{"compound": "ruthenium metal (Ru)", "space_group": "P6₃/mmc", "system": "adsorbed atomic N on the (0001) surface, fcc-hollow adsorption of N at the close-packed B ledge (triangular riser), binding to 2 Ru in the edge row and 1 in the terrace, line density 1/(8.1 Å), unreconstructed (011̄9) vicinal face, terraces of mean width 10.5 Å bounded alternately by A and B ledges", "method": "DFT (PBEsol)", "remark": "not checked against measurements; on a coarse k-mesh; may be a saddle", "energy above the most favorable binding site at the step [eV]": 0.31}
{"compound": "Cu", "space_group": "Fm-3m", "system": "adsorbed atomic Se on the (111) surface, unreconstructed, with the B step (close-packed, with a triangular microfacet), on the vicinal (332) surface with terraces 11.7 Å wide, one Se per 7.6 Å of step, with Se at the step, bonded to 1 Cu of the step's edge, 1 Cu of the terrace and 2 Cu of the step's foot", "method": "DFT (PBEsol)", "remark": "not checked against measurements; on a coarse k-mesh; may be a saddle", "energy above the most favorable binding site at the step [eV]": 0.44}
{"compound": "platinum (Pt)", "space_group": "Fm3̄m", "system": "adsorbed atomic H on the (111) surface, stepped (557) surface, no reconstruction, close-packed A steps separated by 13.6 Å terraces, H adsorbed every 8.3 Å along the step in a threefold fcc site formed by 1 terrace and 2 step-bottom Pt atoms", "method": "DFT (PBEsol)", "remark": "not checked against measurements; on a coarse k-mesh; may be a saddle", "energy above the most favorable binding site at the step [eV]": 0.24}